Formula	Symmetry	Functional	ΔH$_{f}$ [eV per atom]
KSr$_{2}$InBr$_{6}$	R3	rMS-RPBEl	-1.8